Compound & Symmetry & Case & Method & Result \\
\hline
HfWSi2C4 & P3m1, No. 156 & - & PBEsol & density of electronic states g(E) within roughly 0.2 eV on either side of the Fermi level 0.325 states/eV per atom \\
ordered MgS0.5Te0.5 & I-42d, No. 122 & - & r²SCAN & bulk modulus B0 48 GPa \\
WC-type MoC & - & substitutional Sn on the Mo site, sublattice concentration 1/18 & vdW-DF3-opt2 & ΔE_sub 5.43 eV \\
HfTi4NbN6 & Pm, No. 6 & - & HSE06 & density of electronic states g(E) within roughly 0.4 eV on either side of the Fermi level 0.315 states/eV per atom \\
VWN2 & P3m1 & Mn substituting for V (site 3 of 3), 1 in 12 & r²SCAN & ΔE_sub 1.70 eV \\
SrCaZnAs2 & Cmc21 & Si substituting for As (6-fold site), 1 in 12 & r²SCAN & unit cell dimension a 4.286 Å; unit-cell edge length b 16.61 Å; lattice parameter c 7.047 Å; ⟨dNN⟩ (dopant site, 2-fold coordination) 2.442 Å; volumetric strain based on volume per atom -0.028 % \\
Ta2RuRhCo2Al2 & P-4m2 & - & PBEsol & unit cell dimension a 4.256 Å; lattice parameter c 6.067 Å; mass per unit volume 11.14 g/cm^3; mean NN distance 2.608 Å; mean nearest-neighbour (NN) distance of tantalum for a coordination number of 8 2.613 Å \\
GdSi & - & (010) thin film, thickness ≈ 8 Å, Zr substituted for the outermost Gd & PBEsol & work function φ 4.18 eV \\